Calculated properties

| crystal | case | functional | effective coordination number of Al | mean bond length of Al [Å] | effective coordination number of Hf | mean bond length of Hf [Å] | effective coordination number of Nb | mean bond length of Nb [Å] |
|---|---|---|---|---|---|---|---|---|
| Al,Nb-codoped polar orthorhombic HfO2 (Pca2₁) with 6.25% Al and 6.25% Nb on the cation sites | clamped to the polar phase's (001) plane at +2% biaxial strain, in its own lowest orientation, one quasi-random Hf28Al2Nb2O64 cell | r2SCAN+rVV10 | 5.8 | 1.967 | 6.4 | 2.125 | 6.0 | 2.023 |